Computed values

Compound	Theory	Result	lab value
CuAl2-type iron digermanide	rev-vdW-DF2	unit-cell parameter a 5.873 angstrom; cell length c 4.922 angstrom	a = 5.9, c = 4.94 Å (tetragonal)
rock-salt yttrium nitride	revPBE+D3	unit-cell parameter a 4.860 angstrom	a = 4.894 Å (B1)